wurtzite AlN (space group P63mc), P on Al's site, charge +2 by DFT (PBEsol) -> nearest-neighbor P–N distance (4 N atoms) 1.70 Å, force constant k of the P–N stretch (4 nearest N atoms) 13.5 eV/Å²
beta-Si$_3$N$_4$, P$_\text{Si}$, charge -1, P relaxed off the site, like an interstitial beside a vacancy by DFT (PBEsol) (remark: its small supercell probably lowers the symmetry) -> closest P···N contact distance among N atoms adjacent to P or to its site before relaxation 1.73 Å, k$_{stretch}$(P–N) for the N closest to P among those adjacent to it or to its initial site 13.4 eV/Å², P–N distance for the 2nd to 3rd nearest N atoms among the neighbors of P and of its initial site 1.77 Å, spring constant for stretching between phosphorus and each of the 2nd through 3rd closest nitrogen atoms adjacent to it or to its initial position 10.0 eV/Å², P–N distance (4th nearest N among the neighbors of P and of its original site) 3.22 Å, P–N stretching force constant for the 4th nearest N among the neighbors of P and of its initial site -0.7 eV/Å²